Simulation summary

Q: What does MACE-MPA-0 (machine-learned potential) give for a neutral Ac antisite on the Sc site (AcSc) in AcScO3 [Imma] (relative to the pure elements, supercell of 30 atoms)?
A: The formation energy E_f is 3.91 eV.

Q: What does PBEsol give for a neutral vanadium antisite on the Pt site (next to 3 Pd, 8 Pt and 1 V) in VPt4Pd2 [C2/m] (relative to the pure elements, supercell of 28 atoms)?
A: The formation energy E_f is -1.13 eV.

Task: estimate the r2SCAN+SOC result for a neutral N-on-C antisite in Ti3NbC2N2 [Cmmm] (32-atom cell, from the pure elements) (remark: doubtful: it includes the strain energy of another functional's geometry).
Answer: formation energy E_f -1.45 eV

Task: estimate the rVV10 result for a neutral S-site vacancy (VS) (site 2 of 4) in ordered In0.25Ga0.75S [R3m] (relative to the pure elements, supercell of 32 atoms).
Answer: formation energy E_f 1.94 eV

Task: estimate the MACE-MPA-0 (machine-learned potential) result for a neutral H interstitial in BaAu2GaAl [I-4m2] (25-atom cell, from the pure elements).
Answer: formation energy E_f -0.10 eV

Task: estimate the r2SCAN+D3(BJ) result for a neutral Cl-site vacancy (VCl) (1-fold site) in ICl [Cm] (I-rich environment, 32 atoms per supercell).
Answer: formation energy E_f 0.31 eV

Q: What does r2SCAN give for a neutral Sn self-interstitial (Sn_i) in SnZrGe2O7 [C2] (relative to the pure elements, supercell of 33 atoms)?
A: The formation energy E_f is 3.70 eV.

Task: estimate the MS0 result for a neutral Ga antisite on the As site (GaAs) (site 3 of 3) in Ga4Al2As3Sb3 [P3m1] (relative to the pure elements, supercell of 36 atoms) (remark: doubtful: it includes the strain energy of another functional's geometry).
Answer: formation energy E_f 2.61 eV

Task: estimate the r2SCAN result for a neutral Zr-site vacancy (VZr) in ZrTi3C3N [R3m] (relative to the pure elements, supercell of 32 atoms).
Answer: formation energy E_f 6.48 eV

Task: estimate the r2SCAN+rVV10 result for a neutral Cu antisite on the In site (CuIn) in CuInS2 [R3m] (relative to the pure elements, supercell of 28 atoms).
Answer: formation energy E_f 0.25 eV

Q: What does r2SCAN give for a neutral Ag-site vacancy (VAg) in CsAgSiAs2 [C2/m] (relative to the pure elements, supercell of 30 atoms)?
A: The formation energy E_f is 0.86 eV.

Q: What does PBEsol give for a neutral Pd antisite on the Zr site (PdZr) (site 2 of 2) in ZrPdAs [P6_3/mmc] (relative to the pure elements, supercell of 36 atoms) (remark: doubtful)?
A: The formation energy E_f is 2.29 eV.